With rVV10, we obtain for SbAsSe3 [#12] a max. Γ phonon freq. (computed cell) of 212.5 cm⁻¹.

Calculations on SrCaTe6 [P-4] with LDA yield a calculated band gap of 0.42 eV.